Computed values

the Σ9 (110)/(-7-78)[1-10] asymmetric tilt grain boundary in bcc Mo; r²SCAN; largest cavity radius, center to nearest nucleus 2.15 angstrom
gas-phase reaction of Pt(CH₃)₂ with NH₃ giving the oxidative-addition product PtH(CH₃)₂(NH₂); transition-state theory with Eckart tunneling on CCSD(T)//ωB97X-D3(BJ) (remark: the same calculation in ωB97M-V missed its lab check on rates; may be far slower at low pressure; its basis overbinds saddles with such heavy atoms, so the barrier is probably too low); log10(k_∞/cm³ molecule⁻¹ s⁻¹) at 100 °C -21.5; log10(k_∞/cm³ molecule⁻¹ s⁻¹) at 200 °C -19.8; log10(k_∞/cm³ molecule⁻¹ s⁻¹) at 300 °C -18.6; log10(k_∞/cm³ molecule⁻¹ s⁻¹) at 400 °C -17.8
near-interface V_O, a-Al₂O₃ on bixbyite In₂O₃(001), 1.9 Å into the amorphous Al2O3 from interface 1; r²SCAN (remark: one site in one model; shallow levels aren't counted; includes a wider rearrangement of the stack; a lower structure may be missing); thermodynamically stable charge state for all Fermi levels in the gap of bixbyite In₂O₃ 2 e
gas-phase dissociative ionization e⁻ + GeCl2(PMe3) → GeCl(PMe3) + Cl⁺ + 2 e⁻; r2SCAN-D4//ωB97X-D3(BJ) (remark: not checked against measurements); minimum energy thermochemically required for the reaction at 0 K 16.98 eV
activated complex in the gas-phase reaction between MoF₆ and Si(CH₃)(OSiH₃)₃ yielding Mo(CH₃)F₅ and SiF(OSiH₃)₃, singlet path; second reactant: a molecular model of a methyl; surface modeled: a low-k organosilicate; ωB97X-D3(BJ); r(Mo–F) for the bond being broken 2.02 angstrom; MBO(Mo–F) for the breaking bond 0.49; r(Si–C) for the bond being broken 2.08 angstrom; MBO(Si–C) for the breaking bond 0.52; r(Mo–C) for the bond being formed 2.37 angstrom; Mayer bond order of the forming Mo-C bond 0.73
ordered Ga₀.₁₂₅Al₀.₈₇₅N (space group Cm, monoclinic), Co substituting for Ga, an ordered alloy; r2SCAN with HSE06 band edges (remark: this method missed its lab check on levels); no-phonon line energy for electron trapping by the defect in charge state 0 2.80 eV; reorganization energy for electron capture by the q = 0 defect 0.57 eV; average vibrational quantum for electron capture by a centre of charge 0 88 meV; lower bound on the electron–phonon coupling strength (Huang–Rhys S) for electron capture at defect charge 0 6.5; classical energy barrier to non-radiative electron capture by the defect in charge state 0 2.15 eV; spectral width of the emission at T = 300 K (e⁻ capture, initial q = 0) 0.55 eV
isolated Kr⁰–Pt⁰ atom pair, lowest electronic state found, spin-unrestricted; scalar-relativistic r2SCAN; N_α − N_β at R = 1.4 Å 0.00; N_α − N_β at R = 1.5 Å 0.00; N_α − N_β at R = 1.6 Å 0.00; N_α − N_β at R = 1.8 Å 0.00; N_α − N_β at R = 2 Å 0.00; N_α − N_β at R = 2.2 Å 0.00
gaseous IrOBr4⁺, singlet, rearranged, cation of: tetrabromooxoiridium; r2SCAN-D4//ωB97X-D3(BJ); singlet-to-triplet electronic energy change 0.05 eV
freestanding (001)-oriented tetragonal ZrO₂ (P42/nmc) thin film with a thickness of 4 cation layers, indexed on a 3.6 × 3.6 × 5.2 Å cell, bare; one-shot HSE06 on r2SCAN+rVV10 orbitals and geometries (remark: this method missed its lab check; the k-mesh can miss a band edge); ionisation energy from the bulk band edge (mean of both faces) 8.71 eV
amorphous InGaZnO_x (In/Ga/Zn molar ratio 2/3/1), Ga atom (bonded to 4 O; 2.98 Å from the defect) at interstitial H (charge -1; as H on metal; nearest metals In at 1.8 Å, Ga at 1.8 Å, Zn at 2.8 Å, Ga at 3.0 Å and In at 3.1 Å); r²SCAN (remark: not checked against measurements; a learned potential made the glass; usually not the lowest form at this charge; without the cell's charged background, about 0.2 eV higher per unit of positive charge; with the core hole its sign may differ); initial-state chemical shift of the Ga 1s binding energy from its mean in the defect-free film 0.07 eV; initial-state Ga 1s core-level binding energy shift relative to the same atom in the defect-free structure -0.23 eV
the gas-phase reaction Zn(OEt)2 → Zn(OEt) + OEt; a collision-limit estimate on ωB97M-V//PBE0-D3(BJ) (remark: not checked against measurements); upper-bound log10 k(p→∞) at 200 °C, with k in s⁻¹ -18.0; upper-bound log10 k(p→∞) at 300 °C, with k in s⁻¹ -11.3; upper-bound log10 k(p→∞) at 400 °C, with k in s⁻¹ -6.6
short-circuited SrNbO₃/KNbO₃/SrNbO₃ (001) capacitor with a tetragonal P4mm film and NbO₂-terminated electrodes, 17 cation planes thick, ending in KO, cubic perovskite SrNbO3 strained to fit the film, abrupt single-domain model, polarity named as it started; HSE06 band edges on the r2SCAN+rVV10 line-up (remark: this method missed its lab check; the film lost most of its polarization as it relaxed; sensitive to the k-mesh; carriers spilled into the film in r2SCAN+rVV10, so barriers and fields reflect a pinned band edge, not the interface; rough, as the potential in the film isn't linear); E_C − E_F at the interface that the polarisation points away from -0.23 eV; electron Schottky barrier height with polarization pointing toward the interface -0.22 eV; hole barrier Φ_h at the interface with negative bound polarization charge 3.11 eV; depth of the valence-band maximum below the electrode Fermi level (P toward the interface) 3.10 eV
m-HfO₂(-111) surface without adsorbates, gain peak (mostly the C-H stretch of CH3 bonded to N; the lower in wavenumber of 2 such) in the infrared difference spectrum (after less before, reacting groups only, field normal to the surface, 20 cm-1 line width) of the step SiMe3(NMe2) → SiMe3* + NMe2*, 1.3 nm² cell; r2SCAN+rVV10 (remark: not checked against measurements; the product may have lower forms); IR intensity gain per cell, expressed as a single line of equal peak height 9.6 km/mol
isolated B⁰–Tc⁰ atom pair, lowest electronic state found, relative to the separate atoms; scalar-relativistic PBE0 (remark: not checked against measurements); V(r = 0.4 Å) 868.6 eV; V(r = 0.45 Å) 625.9 eV; V(r = 0.5 Å) 462.4 eV; V(r = 0.6 Å) 265.9 eV; V(r = 0.7 Å) 156.4 eV; V(r = 0.8 Å) 91.51 eV
thermal ALD of Ru on Ru(0001) using Ru(TMM)(p-cymene) followed by N₂H₄, doses: 10 Pa for 2 s then 100 Pa for 10 s, with 5 s purges, cymene: p-cymene, tmm: trimethylenemethane; a mean-field microkinetic model on optB88-vdW//rev-vdW-DF2 (worse than guessing on published processes) (remark: this model missed its lab check; the model has no sink for the precursor's carbon, so any that stays limits growth; no growth of Ru, with solid C favoured; that may be false, as this functional puts deposition too far uphill); net growth per cycle (GPC) of Ru at 100 °C 0.00 atoms/nm²; net growth per cycle (GPC) of Ru at 200 °C 0.00 atoms/nm²
wurtzite AlN with Sc on 16.7% of the cation sites, with the dopants filling whole columns along c, stress-free, Al40Sc8N48 cell; r2SCAN+rVV10; static dielectric constant perpendicular to c at fixed strain 8.68; static dielectric constant along c at fixed strain 10.99
Al(C2H5)2Cl adsorbed on Al-terminated Al3Ta(110); rev-vdW-DF2 (remark: this method missed its lab check on binding energies; some starts fell apart, so it may be short-lived); harmonic free energy of adsorption at 10 Pa and 200 °C -0.28 eV; harmonic free energy of adsorption at 10 Pa and 300 °C 0.01 eV; harmonic free energy of adsorption at 10 Pa and 400 °C 0.29 eV
H-covered diamond(001)-2×1, neutral P atom on C's site, 1.01 nm² cell; r2SCAN+rVV10 (remark: a carrier lies partly on the slab's underside); average phosphorus–host bond length (phosphorus in the second atomic layer) 1.82 angstrom
reaction SiH3N(CH3)2* → N(CH3)2* + SiH3* on Si/Ti-terminated C54-TiSi2(131) (axes a < b < c); rev-vdW-DF2 (remark: not checked against measurements); reaction energy E_rxn, non-interacting separate adsorbates -0.54 eV
gaseous HfI4, 10 Pa in 100 Pa of N2; PBE0-D3(BJ) (remark: not checked against measurements); log10 of the equilibrium monomer fraction at 100 °C, per formula unit 0.0; log10 of the equilibrium monomer fraction at 200 °C, per formula unit 0.0; log10 of the equilibrium monomer fraction at 300 °C, per formula unit 0.0; log10 of the equilibrium monomer fraction at 400 °C, per formula unit 0.0
a-In-Ga-Zn-O (In:Ga:Zn = 1:3:2) containing an H_i defect, mean over sites; HSE (remark: a learned potential made the glass; not checked against measurements; the RPA puts such levels lower in energy); E_CBM − ε(+1/-1) (hydride only for q = -1) -0.59 eV
single Cd atom on freestanding pristine monolayer HfSe₂ in the 1T phase; HSE06+rVV10 on r2SCAN+rVV10 geometries (remark: the same calculation in r2SCAN+rVV10 missed its lab check; may not be converged); ΔE_TS for atom permeation, referenced to the gas-phase atom 3.66 eV
isolated P⁰–Cd⁰ atom pair, lowest electronic state found, head-on collision, by centre-of-mass energy; scalar-relativistic ωB97M-V (remark: not checked against measurements); r_min at 1 eV 2.027 angstrom; r_min at 3 eV 1.830 angstrom; r_min at 10 eV 1.571 angstrom; r_min at 30 eV 1.304 angstrom; r_min at 100 eV 1.021 angstrom; r_min at 300 eV 0.793 angstrom
4H-Ag (space group P6₃/mmc, hexagonal), r2SCAN structure; r2SCAN + Boltzmann transport with a constant relaxation time (remark: this method missed its lab check on Hall coefficients for a constant mean free path); ordinary low-field Hall coefficient R_H for B ∥ a at 295 K (negative for electrons) -0.992 ×10⁻¹⁰ m³/C; low-field ordinary R_H (295 K, H ∥ c) -0.803 ×10⁻¹⁰ m³/C; ordinary Hall coefficient R_0 in the weak-field limit at 295 K, averaged over directions (negative for electron-like carriers) -0.929 ×10⁻¹⁰ m³/C
second activated complex formed as H₃PO₄ acts with H₃O⁺ to break the Si–O bond of Si(OH)F₂-OSiH₃ (a cluster mimicking SiO₂) in aqueous solution, 3 further explicit waters, etchant at 1 mol/L, its parts already together, associative path; at this point: H transfer; ωB97M-V/SMD//B3LYP-D4; Wiberg bond index of the Si–O bond to the leaving group 0.45; partial charge on the central Si from IAO population analysis 1.99 e; IAO charge q(O) of the leaving atom -0.90 e
H₃O⁺-promoted hydrolysis of the Si–Cl bond of SiCl(OH)₂-Cl in aqueous acid, 3 further explicit waters, etchant at 1 mol/L, associative path; ωB97M-V/SMD//B3LYP-D4 (remark: this method missed its lab check; probably too high, as the hydronium must stay beside the bond); electronic energy ΔE of the prereaction complex referenced to the free reactants -37.7 kJ/mol; E_el(TS1, Si-O formation) − E_el(separated reactants) -5.1 kJ/mol; E_elec rel. to isolated reactants (INT, adduct) -15.4 kJ/mol; electronic energy of the second transition state (Si–Cl bond breaking with hydrogen transfer) with respect to the isolated reactants -4.6 kJ/mol; E_el(product complex) − E_el(separated reactants) -49.6 kJ/mol
Si(100)-(2×1), with one H on each dimer atom, band of the bend of SiH bonded to three Si (2 modes per cell) at the reacting site before the step Si-H* + Hf(NEtMe)4 → Si-NEtMe* + HfH(NEtMe)3, 1.2 nm² cell; r2SCAN+rVV10; intensity-weighted mean harmonic frequency 619 cm⁻¹; ν̃_harm with H replaced by ²H 458 cm⁻¹
bare Cu(100), reaction HfCl4 → HfCl3* + Cl* at a full inhibitor layer of aniline (bound by aniline → C6H6N* + ½ H2; 3.9 per nm²), less one molecule per cell,, 1.01 nm² cell; r2SCAN+rVV10; Hf–Cl distance between the reacting atoms in the transition state 3.64 angstrom; Cl–Cu distance between the reacting atoms in the transition state 2.61 angstrom
P42/nmc-phase HfO₂ whose cation sites are 3.12% Sc and whose anion sites are 1.56% H, stress-free, one quasi-random Hf31ScO63H cell; LDA (remark: not checked against measurements); shortest pseudocubic lattice parameter 5.001 angstrom; median of the three pseudocubic lattice parameters 5.001 angstrom; longest pseudocubic lattice constant 5.095 angstrom
atomic H adsorbed on Ir(111) precovered with 1.2 (MeCp) per nm², 1.61 nm² cell; RPBE//rev-vdW-DF2 (remark: the same calculation in rev-vdW-DF2 missed its lab check on clean surfaces); formation energy with H₂(g) as the reference state -0.27 eV
amorphous In-Ga-Zn oxide (In:Ga:Zn = 2:1:2), O atom (bonded to 2 Ga and 2 Zn; to 2 Ga and 1 Zn without the defect; 3.02 Å from the defect) at interstitial H (charge -1; as a hydroxyl; nearest metals Ga at 2.4 Å, Zn at 2.4 Å, Zn at 2.6 Å, Zn at 2.7 Å and Zn at 2.9 Å); r²SCAN (remark: not checked against measurements; a learned potential made the glass; metals trap two of the electrons, and in HSE06 such forms are almost never as stable as charge +1; includes a lasting rearrangement of the glass; without the cell's charged background, about 0.2 eV higher per unit of positive charge; with the core hole its sign may differ); initial-state chemical shift of the O 1s binding energy from its mean in the defect-free film 0.03 eV; initial-state O 1s core-level binding energy shift relative to the same atom in the defect-free structure 0.12 eV
am-Al₂O₃ with 7.2 F per nm² of surface, reaction AlBr* + F* + HBr(g) → AlBr2* + HF(g) at a top Al atom (originally bonded to 2 O and 2 F), 1.11 nm² cell; r2SCAN+rVV10 (remark: not checked against measurements; a state may be metastable; one patch of a glass that a learned potential made; the surface is metastable, as it has a lower form); ΔE_uptake of the ligand 0.41 eV